First-principles data

1. calcite-type iron borate: r²SCAN density 4.26 g cm⁻³, energy of cohesion 5.99 eV atom⁻¹; vs measured: density 4.28 g/cm³ (trigonal, 298 K, X-ray density)